Simulation summary

Lu₃Pd₆Ag₂Au (C2/m, monoclinic) by PET-OMat-S (machine-learned potential) → bulk modulus 122 GPa
InGa5N5As (P3m1) by PBEsol → volume 13.6 Å³/atom
Li2HgSiSe4 (I-4) by r²SCAN50 → calculated smallest direct gap 5.482 eV
HfWZr₂C₄ (Pmmm, orthorhombic) by PBEsol → density of states within about 0.2 eV of the Fermi level 0.324 states/eV per atom, shear modulus (Hill average) 200.5 GPa, Young's modulus (Hill average) 484.2 GPa, Poisson's ratio (Hill average) 0.208, longitudinal speed of sound in a polycrystal 7.224 km/s, transverse speed of sound in a polycrystal 4.389 km/s
Ti₃WCu₂ (P4/mmm, tetragonal) by r2SCAN → resistivity times mean free path, ρλ (along c) 12.82 10⁻¹⁶ Ω m²
Cr2CP2 (R-3m) by vdW-DF-cx → formation energy -0.20 eV/atom
Mg4HgZnTe6 (P3m1), on the lattice of Cd4HgZnTe6 by GLLB-SC → calculated smallest direct gap 1.312 eV
RhIn2 (P4/mmm) by PBEsol → volume 20.7 Å³/atom
MgHfPtZn (F4̄3m, cubic), pressure: 10 GPa by r2SCAN → density of states within about 0.2 eV of the Fermi level 0.393 states/eV per atom, mean Fermi velocity 4.396 10⁵ m/s
Ba₂CrSbO₆ (Fm3̄m, cubic), -0.75% (111) biaxial strain by PBE0 → volume 12.8 Å³/atom
NaScMnCl6 (P312) by PBEsol+DMFT → largest lasting moment of a d shell in the paramagnet 4.870 μB, largest instantaneous moment of a d shell 4.882 μB
HfZr3S3Se5 (P3m1) by LDA (remark: doubtful: the gap is so narrow that the bands may be inverted) → hole mass (harmonic mean over directions) 0.254 m_e
Rb₂SrCdAs₂ (P4̄m2, tetragonal) by LDA → electron effective mass 0.10 m_e
WMoSi2 (P21/m) by r2SCAN → formation energy -0.21 eV/atom
HfAuGa (P-6m2) by PET-OMat-S (machine-learned potential) (remark: doubtful: the cell's symmetry or starting geometry may have kept it from a lower structure) → formation energy -0.52 eV/atom
SnSi₆C (Pm, monoclinic), (100)-plane biaxial strain: -2.25%, cell clamped out of plane by r2SCAN (remark: doubtful) → lowest optical phonon at the zone centre (negative if imaginary) -52.53 cm⁻¹